Task: estimate the DD-RSH-CAM result for TiPd2O6 in P-31m.
Answer: calculated energy gap 2.4 eV

Task: estimate the HSE06 hybrid DFT result for AuPd₂Si₄ (112̄0) in #166 (slab thickness = 9.7 Å).
Answer: calculated energy gap 0.0 eV